hexagonal LaAuSb (No. 194), geometry optimized at the r²SCAN level by PBEsol + Boltzmann transport with a constant mean free path (remark: not checked against measurements; without dispersion, so weakly bound layers or chains may lie too far apart; its Fermi surface is small, so slight doping could change this greatly) -> Δρ_⊥/ρ_0 (orbital, averaged over three axes, Bλ = 100 T·nm) 12 %, Δρ_⊥/ρ_0 (orbital, averaged over three axes, Bλ = 1000 T·nm) 280 %, longitudinal orbital magnetoresistance Δρ/ρ at Bℓ = 100 T nm, averaged over three axes 4.1 %, longitudinal orbital magnetoresistance Δρ/ρ at Bℓ = 1000 T nm, averaged over three axes 23 %